Relaxed structures from a DFT study of these cases:
- a regular Si-Si bond with added H near the interface of SiO2 on Si0.75Ge0.25(001) strained to Si
- a regular Si-Si bond near the interface of SiO2 on Si0.75Ge0.25(001) strained to Si

They can include metastable forms and reference structures, such as a clean host or a free molecule. Learned potentials proposed many of the starting structures, and made any amorphous part.

A periodic cell (Ge20H7O69Si113, net moment 1 μB), relaxed in HSE06:
209
Lattice="10.8886 0 0 0 10.8886 0 0.5327 0.1803 30.2467" pbc="T T T"
O 2.847 8.202 0.167
O 8.353 2.725 0.26
Si 4.426 4.13 0.644
Si 1.687 7.11 0.6
Si 1.311 1.268 0.712
Si 3.959 9.324 0.651
Si 7.278 1.579 0.761
Si 9.47 3.789 0.845
Si 7.487 7.384 0.772
Si 9.174 9.11 0.754
Si 2.844 5.432 1.845
Si 5.614 8.209 1.942
Si 2.85 0.038 1.982
Si 5.711 2.776 2.043
Si 8.352 5.531 1.973
Si 0.127 8.211 1.964
Si 8.323 10.862 2.085
Si 0.087 2.615 2.166
Si 4.236 6.783 3.249
Si 4.25 1.41 3.309
Si 1.539 4.081 3.301
Si 1.5 9.553 3.343
Si 7.031 4.151 3.384
Si 9.736 6.814 3.364
Si 6.889 9.56 3.392
Si 9.651 1.285 3.503
Si 2.909 8.178 4.641
Si 2.922 2.776 4.68
Ge 0.18 5.42 4.738
Ge 5.564 5.446 4.718
Si 8.337 8.199 4.684
Ge 5.547 0.032 4.768
Si 8.351 2.763 4.757
Ge 0.16 10.831 4.828
Ge 1.573 1.416 6.111
Si 4.231 4.08 6.137
Si 9.704 4.068 6.15
Ge 1.575 6.838 6.109
Ge 6.979 6.84 6.098
Si 4.197 9.508 6.114
Ge 6.975 1.414 6.15
Si 9.648 9.482 6.167
Si 0.185 2.743 7.513
Si 5.594 2.759 7.521
Si 8.338 5.441 7.471
Si 2.912 5.452 7.512
Si 0.156 8.164 7.502
Si 5.59 8.191 7.48
Si 2.894 10.894 7.487
Si 8.338 10.892 7.517
Si 4.243 1.374 8.841
Si 9.674 6.801 8.83
Si 1.524 9.547 8.83
Si 6.971 9.512 8.843
Si 9.709 1.381 8.855
Si 1.559 4.082 8.865
Si 7.002 4.09 8.851
Si 4.244 6.845 8.863
Si 2.934 2.738 10.221
Si 8.386 2.758 10.212
Ge 5.617 5.449 10.226
Ge 11.025 5.43 10.212
Si 2.896 8.244 10.204
Si 8.352 8.173 10.197
Ge 5.584 10.865 10.213
Ge 11.042 10.871 10.254
Ge 7.032 1.348 11.565
Ge 1.591 1.366 11.639
Si 4.267 4.077 11.619
Ge 7.009 6.835 11.645
Ge 1.488 6.9 11.568
Si 9.659 9.49 11.629
Si 9.711 4.074 11.656
Si 4.217 9.551 11.657
Si 5.672 2.704 12.932
Si 2.886 5.519 12.859
Si 11.1 2.726 12.994
Si 8.383 5.453 13.028
Si 5.605 8.218 12.985
Si 10.998 8.193 13.045
Si 8.326 10.832 12.99
Si 2.912 10.891 13.102
Si 1.598 4.17 14.234
Si 4.214 6.849 14.249
Si 9.748 1.284 14.275
Si 7.073 3.999 14.294
Si 4.341 1.419 14.368
Si 1.511 9.485 14.431
Si 6.927 9.534 14.399
Si 9.65 6.84 14.451
Ge 5.209 5.004 15.32
Si 3.459 3.323 15.386
Si 8.447 2.641 15.643
Ge 11.106 5.434 15.702
Si 2.885 8.085 15.745
Si 8.275 8.228 15.811
Ge 5.614 10.941 15.844
Si 11.079 10.906 15.753
O 1.185 1.11 16.523
Si 10.077 3.708 16.934
H 5.979 6.257 16.999
Si 7.309 1.208 17.099
Si 1.76 6.519 17.125
Si 4.014 9.633 17.068
Si 9.442 9.811 17.104
Si 3.289 3.836 17.624
Ge 6.953 7.318 17.643
O 8.354 10.939 17.62
Si 0.798 2.188 17.687
O 2.781 5.389 17.724
H 3.015 10.555 17.674
H 9.498 4.207 18.192
O 2.156 2.865 18.306
O 4.747 3.8 18.349
O 6.761 2.091 18.358
O 1.018 7.23 18.386
O 9.921 8.967 18.429
Si 5.348 8.693 18.696
O 10.94 1.316 18.833
Si 6.149 3.409 19.07
O 7.289 4.577 19.104
O 9.545 6.403 19.221
Si 10.568 7.67 19.165
Si 7.947 6.056 19.422
O 5.888 9.966 19.582
O 4.711 7.63 19.784
Si 10.776 1.281 20.432
O 5.754 3.066 20.586
O 10.994 8.153 20.647
O 9.201 1.214 20.837
O 0.568 2.615 21.001
O 7.764 6.294 21.026
O 0.584 10.802 20.966
Si 5.562 10.442 21.096
O 4.543 0.795 21.151
O 3.182 2.998 21.29
Si 4.526 7.685 21.396
Si 4.636 2.366 21.513
Si 10.852 9.448 21.602
O 1.522 4.974 21.703
O 3.009 7.247 21.723
O 6.945 10.916 21.759
Si 8.518 0.241 21.943
Si 1.706 3.355 21.86
O 4.867 9.199 21.872
O 9.268 9.697 21.863
O 5.511 6.681 22.18
Si 6.998 6.116 22.44
Si 2.294 6.085 22.587
O 6.962 4.561 22.899
O 5.161 2.58 23.026
O 0.725 9.184 22.991
O 8.759 0.905 23.384
O 1.483 2.831 23.366
O 3.448 5.272 23.375
O 7.67 6.972 23.638
O 1.326 6.739 23.691
Si 6.178 3.517 23.862
H 1.948 3.246 24.097
Si 0.631 8.107 24.185
O 9.99 7.78 24.496
O 7.18 2.562 24.684
Si 8.065 1.214 24.797
O 5.32 4.382 24.926
Si 3.898 5.133 24.907
Si 8.565 7.24 24.958
O 7.144 10.824 25.21
O 1.331 8.692 25.496
O 2.729 4.212 25.556
O 4.022 6.583 25.585
O 9.274 1.469 25.833
O 8.742 5.842 25.769
O 7.934 8.382 25.925
O 5.417 8.836 25.983
H 2.84 10.63 26.088
Si 6.858 9.563 26.19
O 0.745 2.704 26.429
Si 4.511 7.674 26.675
Si 2.131 9.479 26.656
Si 10.143 2.267 26.924
Si 2.024 3.585 26.866
Si 8.974 5.228 27.247
O 9.36 3.651 27.258
O 3.21 8.42 27.281
O 3.119 2.652 27.593
O 5.305 4.17 27.671
O 6.909 10.183 27.689
O 1.622 4.814 27.819
O 5.363 6.849 27.788
O 1.085 10.011 27.77
O 5.368 1.47 27.994
O 10.184 6.066 27.954
O 7.597 5.416 28.059
O 10.348 1.226 28.153
Si 4.572 2.847 28.268
Si 6.017 5.473 28.343
Si 6.156 0.261 28.743
Si 0.588 5.564 28.799
Si 11.026 10.792 28.816
O 9.932 9.756 29.42
O 1.403 6.757 29.518
H 7.744 7.328 29.585
O 5.111 10.238 29.572
O 7.238 0.969 29.701
O 4.417 3.153 29.85
O 10.937 4.49 29.864
O 5.782 5.385 29.948
H 2.387 2.369 29.963
O 0.972 0.341 30.124

A periodic cell (Ge20H7O69Si113, charge -1), relaxed in HSE06:
209
Lattice="10.8886 0 0 0 10.8886 0 0.5327 0.1803 30.2467" pbc="T T T"
O 2.832 8.188 0.167
O 8.338 2.712 0.259
Si 1.673 7.097 0.607
Si 1.298 1.254 0.72
Si 4.411 4.12 0.652
Si 3.943 9.31 0.656
Si 7.261 1.569 0.766
Si 9.456 3.775 0.848
Si 7.473 7.372 0.774
Si 9.158 9.1 0.756
Si 2.827 5.418 1.852
Si 5.598 8.194 1.945
Si 2.834 0.022 1.988
Si 5.694 2.762 2.048
Si 8.337 5.517 1.974
Si 0.11 8.197 1.967
Si 8.304 10.848 2.089
Si 0.069 2.6 2.17
Si 4.235 1.393 3.315
Si 1.522 4.065 3.306
Si 4.22 6.769 3.254
Si 1.484 9.537 3.349
Si 7.017 4.135 3.387
Si 9.72 6.799 3.368
Si 6.872 9.544 3.397
Si 9.634 1.269 3.507
Si 2.892 8.161 4.647
Si 2.903 2.757 4.684
Ge 0.163 5.403 4.745
Ge 5.547 5.427 4.719
Si 8.318 8.181 4.689
Si 8.334 2.747 4.763
Ge 0.142 10.814 4.832
Ge 5.53 10.904 4.775
Ge 1.555 1.397 6.117
Si 4.213 4.06 6.138
Ge 1.559 6.82 6.117
Ge 6.96 6.819 6.101
Si 4.18 9.489 6.12
Ge 6.958 1.397 6.158
Si 9.686 4.05 6.156
Si 9.63 9.464 6.171
Si 0.166 2.724 7.52
Si 5.574 2.741 7.528
Si 2.896 5.43 7.517
Si 8.317 5.421 7.478
Si 0.138 8.145 7.509
Si 5.571 8.167 7.485
Si 2.876 10.875 7.494
Si 8.321 10.872 7.523
Si 4.226 1.352 8.847
Si 9.656 6.779 8.834
Si 1.507 9.526 8.837
Si 6.952 9.488 8.842
Si 9.69 1.363 8.861
Si 1.542 4.061 8.87
Si 6.979 4.072 8.86
Si 4.225 6.822 8.871
Si 2.92 2.721 10.227
Si 8.361 2.735 10.219
Ge 5.596 5.429 10.24
Ge 11.006 5.409 10.217
Si 2.873 8.218 10.211
Si 8.333 8.151 10.199
Ge 5.564 10.832 10.214
Ge 11.026 10.855 10.26
Ge 1.578 1.349 11.646
Ge 7.002 1.322 11.566
Si 4.247 4.055 11.636
Ge 1.473 6.869 11.581
Si 9.643 9.469 11.629
Si 9.687 4.055 11.659
Ge 6.993 6.821 11.654
Si 4.199 9.52 11.664
Si 5.656 2.684 12.937
Si 2.881 5.503 12.88
Si 11.082 2.715 12.993
Si 8.351 5.422 13.033
Si 5.571 8.178 13.003
Si 10.981 8.172 13.046
Si 8.306 10.809 12.982
Si 2.901 10.868 13.103
Si 1.586 4.146 14.237
Si 9.728 1.267 14.263
Si 6.986 4.018 14.29
Si 4.254 6.747 14.282
Si 4.312 1.41 14.369
Si 9.624 6.822 14.449
Si 1.505 9.457 14.433
Si 6.904 9.518 14.395
Si 3.488 3.352 15.362
Si 8.411 2.649 15.59
Ge 5.259 5.019 15.57
Ge 11.092 5.424 15.694
Si 2.901 8.047 15.721
Si 11.067 10.892 15.742
Si 8.27 8.236 15.81
Ge 5.598 10.936 15.837
O 1.162 1.097 16.518
Si 10.038 3.696 16.903
Si 7.301 1.225 17.075
H 5.978 6.334 17.078
Si 1.754 6.51 17.115
Si 4.003 9.611 17.053
Si 9.429 9.819 17.093
Si 3.272 3.822 17.61
O 8.346 10.955 17.609
Si 0.769 2.19 17.663
O 2.745 5.372 17.743
Ge 6.977 7.392 17.682
H 3 10.531 17.654
H 9.447 4.19 18.161
O 6.762 2.122 18.332
O 2.118 2.862 18.292
O 4.674 3.749 18.445
O 1.009 7.24 18.371
O 9.909 8.976 18.425
Si 5.357 8.732 18.702
O 10.911 1.327 18.826
Si 6.128 3.414 19.072
O 7.241 4.613 19.119
Si 10.558 7.673 19.147
O 9.547 6.396 19.227
Si 7.937 6.082 19.422
O 5.832 10.028 19.599
O 4.73 7.66 19.798
Si 10.766 1.294 20.42
O 5.795 3.028 20.605
O 10.982 8.159 20.637
O 9.196 1.237 20.85
O 0.573 2.619 20.996
O 7.781 6.301 21.041
O 0.569 10.812 20.959
Si 5.539 10.463 21.124
O 4.508 0.803 21.226
O 3.195 3.035 21.283
Si 4.539 7.697 21.402
Si 4.64 2.384 21.522
Si 10.835 9.455 21.583
O 1.516 4.986 21.704
O 3.019 7.255 21.73
Si 1.713 3.366 21.845
O 6.931 10.939 21.772
Si 8.507 0.256 21.941
O 4.877 9.204 21.905
O 9.252 9.71 21.855
O 5.515 6.684 22.192
Si 7.007 6.127 22.443
Si 2.294 6.096 22.582
O 6.975 4.576 22.922
O 5.143 2.618 23.044
O 0.701 9.193 22.98
O 8.75 0.907 23.393
O 1.496 2.836 23.353
O 3.44 5.279 23.382
O 7.675 6.988 23.645
O 1.322 6.751 23.686
Si 6.175 3.537 23.873
H 1.974 3.247 24.077
Si 0.63 8.121 24.175
O 9.997 7.788 24.525
O 7.168 2.567 24.695
Si 8.05 1.216 24.799
O 5.323 4.408 24.941
Si 3.891 5.138 24.911
Si 8.565 7.249 24.965
O 7.126 10.828 25.216
O 1.348 8.715 25.475
O 2.729 4.206 25.561
O 3.997 6.587 25.597
O 9.257 1.465 25.841
O 8.734 5.848 25.776
O 7.929 8.389 25.933
O 5.409 8.83 25.989
H 2.841 10.649 26.115
Si 6.846 9.564 26.194
O 0.732 2.699 26.424
Si 4.498 7.674 26.683
Si 2.125 9.489 26.656
Si 10.131 2.264 26.926
Si 2.011 3.581 26.863
O 9.351 3.651 27.258
Si 8.96 5.227 27.251
O 3.2 8.429 27.289
O 3.099 2.647 27.599
O 5.285 4.162 27.676
O 6.893 10.181 27.694
O 1.6 4.811 27.811
O 5.346 6.843 27.794
O 1.062 10.005 27.761
O 5.346 1.462 27.998
O 10.164 6.063 27.967
O 7.577 5.405 28.056
O 10.338 1.224 28.156
Si 4.552 2.84 28.274
Si 5.999 5.465 28.348
Si 6.137 0.255 28.749
Si 0.572 5.554 28.804
Si 11.012 10.786 28.817
O 9.916 9.752 29.42
O 1.391 6.743 29.521
H 7.729 7.318 29.586
O 5.093 10.227 29.575
O 7.219 0.964 29.702
O 4.399 3.146 29.854
O 10.924 4.472 29.863
H 2.375 2.357 29.972
O 5.767 5.374 29.951
O 0.966 0.329 30.118
